When the reaction in water of the HF₂⁻ anion with the silicon nitride model compound Si(OH)₃-NHSiH₃ to break the Si–N bond (6 added explicit waters, c(etchant) = 1 mol/L, along the associative path) is calculated with B3LYP-D4/C-PCM (remark: this method missed its lab check; ωB97M-V's Si-N barriers are far below those from measured etch rates), the ΔG at 25 °C from the lower to the upper of the two points defining the ωB97M-V barrier is 49.0 kJ mol⁻¹.
We ran B3LYP-D4/C-PCM on the WO₂(OH)-NHWO₂OH + HF/H₃O⁺ reaction (aq, W–N cleavage, cluster model of oxidized W nitride surface) (3 additional explicit water molecules, 1 M preassociated etchant, incoming ligand binds to the metal first) (remark: this method missed its lab check; the metal has fewer neighbors than in many solids, so may react far more easily than its film; the metal may hold too few waters; ωB97M-V's barriers on metals are below measured ones; forms with a further bridge, which can be much lower, were left out) and found that its ΔG at 25 °C from the lower to the upper of the two points defining the ωB97M-V barrier is 27.8 kJ mol⁻¹.
When the cleavage of the W–O bond by HCl in water for the WO₂(OH)-OWO₂OH cluster model of WO₃ (3 additional explicit water molecules, 1 M preassociated etchant, incoming ligand binds to the metal first) is calculated with B3LYP-D4/C-PCM (remark: this method missed its lab check; the metal has fewer neighbors than in many solids, so may react far more easily than its film; the metal may hold too few waters; ωB97M-V's barriers on metals are below measured ones; forms with a further bridge, which can be much lower, were left out), the ΔG at 25 °C from the lower to the upper of the two points defining the ωB97M-V barrier is 46.4 kJ mol⁻¹.
We ran B3LYP-D4/C-PCM on Hf-O bond breaking by H2O in the water-solvated Hf(OH)F₂-OHf(OH)₃ cluster model of HfO₂ (+3 explicit H2O, pure H2O, hydrolysis) (remark: this method missed its lab check; the metal has fewer neighbors than in many solids, so may react far more easily than its film; the metal may hold too few waters; ωB97M-V's barriers on metals are below measured ones; forms with a further bridge, which can be much lower, were left out) and found that its ΔG at 25 °C from the lower to the upper of the two points defining the ωB97M-V barrier is 53.2 kJ mol⁻¹.
We ran B3LYP-D4/C-PCM on the cleavage of the Hf–O bond by HCl in water for the HfF₃-OHf(OH)₃ cluster model of HfO₂ (3 additional explicit water molecules, 1 M preassociated etchant, incoming ligand binds to the metal first) (remark: this method missed its lab check; the metal has fewer neighbors than in many solids, so may react far more easily than its film; the metal may hold too few waters; ωB97M-V's barriers on metals are below measured ones; forms with a further bridge, which can be much lower, were left out) and found that its ΔG at 25 °C from the lower to the upper of the two points defining the ωB97M-V barrier is 58.5 kJ mol⁻¹.
We ran B3LYP-D4/C-PCM on the aqueous cleavage of the Si-N bond of SiCl(OH)2-NHSiH3 (a cluster model of nitride with leftover Cl) by HO2⁻ (keeping its O-O bond) (3 added explicit waters, c(etchant) = 1 mol/L, along the associative path) (remark: this method missed its lab check; ωB97M-V's Si-N barriers are far below those from measured etch rates) and found that its ΔG at 25 °C from the lower to the upper of the two points defining the ωB97M-V barrier is 52.3 kJ mol⁻¹.
When Si-O bond breaking by H2O in the water-solvated Si(OSiH₃)₂(OH)-OH cluster model of SiO₂ (+3 explicit H2O, pure H2O, associative) is calculated with B3LYP-D4/C-PCM (remark: this method missed its lab check), the ΔG at 25 °C from the lower to the upper of the two points defining the ωB97M-V barrier is 93.1 kJ mol⁻¹.
We ran B3LYP-D4/C-PCM on the water-induced splitting of the Si–N linkage of Si(NH₂)₂(OH)-NHSiH₃ (a molecular model of silicon nitride) in aqueous media (+2 explicit H2O, pure H2O, associative) (remark: this method missed its lab check; ωB97M-V's Si-N barriers are far below those from measured etch rates) and found that its ΔG at 25 °C from the lower to the upper of the two points defining the ωB97M-V barrier is 68.1 kJ mol⁻¹.
When Si–O bond cleavage in Si(OH)F₂-OSiH₃ (a cluster model of SiO₂) by HF₂⁻ in aqueous solution (6 added explicit waters, c(etchant) = 1 mol/L, along the associative path) is calculated with B3LYP-D4/C-PCM (remark: this method missed its lab check), the ΔG at 25 °C from the lower to the upper of the two points defining the ωB97M-V barrier is 34.3 kJ mol⁻¹.
We ran B3LYP-D4/C-PCM on the aqueous cleavage of the Zr-O bond of Zr(OSiH3)2(OH)-OSiH3 (a cluster model of a silicate of Zr) by F⁻ (3 further explicit waters, etchant at 1 mol/L, a path on which the metal first binds the new group) (remark: this method missed its lab check; the metal has fewer neighbors than in many solids, so may react far more easily than its film; the metal may hold too few waters; ωB97M-V's barriers on metals are below measured ones; forms with a further bridge, which can be much lower, were left out) and found that its ΔG at 25 °C from the lower to the upper of the two points defining the ωB97M-V barrier is 53.0 kJ mol⁻¹.
We ran B3LYP-D4/C-PCM on the aqueous cleavage of the Si-C bond of SiF3-CH=CH2 (a cluster model of a low-k film, as made or after a plasma) by HF2⁻ (3 further explicit waters, etchant at 1 mol/L, associative path) (remark: this method missed its lab check) and found that its ΔG at 25 °C from the lower to the upper of the two points defining the ωB97M-V barrier is 89.4 kJ mol⁻¹.
We ran B3LYP-D4/C-PCM on Mo-O bond breaking by H2O in the water-solvated MoO₂(OH)-OMoO₂OH cluster model of MoO₃ (+4 explicit H2O, pure H2O, hydrolysis) (remark: this method missed its lab check; the metal has fewer neighbors than in many solids, so may react far more easily than its film; the metal may hold too few waters; ωB97M-V's barriers on metals are below measured ones; forms with a further bridge, which can be much lower, were left out) and found that its ΔG at 25 °C from the lower to the upper of the two points defining the ωB97M-V barrier is 23.3 kJ mol⁻¹.
We ran B3LYP-D4/C-PCM on the reaction in water of the OH⁻ anion with the silicon nitride model compound SiF₃-NHSiH₃ to break the Si–N bond (2 added explicit waters, c(etchant) = 1 mol/L, along the associative path) (remark: this method missed its lab check; ωB97M-V's Si-N barriers are far below those from measured etch rates) and found that its ΔG at 25 °C from the lower to the upper of the two points defining the ωB97M-V barrier is 60.8 kJ mol⁻¹.
We ran B3LYP-D4/C-PCM on aqueous acid attack by H₃O⁺ on cluster-modeled InAs (In(OH)₂(H₂O)-AsH₂) with hydrolytic In-As bond rupture (hydrolysis route, +1 explicit H2O, 1 M etchant) (remark: this method missed its lab check; the metal has fewer neighbors than in many solids, so may react far more easily than its film; the metal may hold too few waters; with so few waters the barrier may be far off; ωB97M-V's barriers on metals are below measured ones) and found that its ΔG at 25 °C from the lower to the upper of the two points defining the ωB97M-V barrier is 96.0 kJ mol⁻¹.
We ran B3LYP-D4/C-PCM on NH₃-promoted aqueous Ge-Ge hydrolysis in germanium modeled as the GeH(OH)₂-GeH₃ cluster (3 added explicit waters, c(etchant) = 1 mol/L, along the associative path) (remark: this method missed its lab check; ωB97M-V's barriers for Ge and SiGe are far above those from measured etch rates) and found that its ΔG at 25 °C from the lower to the upper of the two points defining the ωB97M-V barrier is 104.5 kJ mol⁻¹.